First-principles data

CaZnSbH (space group R-3m) by HSE06 -> atomic volume 21 A^3/atom
trigonal SbSeBr (space group P3m1, no. 156) by rVV10 -> atomic volume 31 A^3/atom
BeAg₂SiTe₂Se₂ (space group C2, no. 5) by GGA-PBEsol -> atomic volume 24 A^3/atom
tetragonal Pt$_2$CuZn (space group I4/mmm, no. 139) by r²SCAN -> atomic volume 14 A^3/atom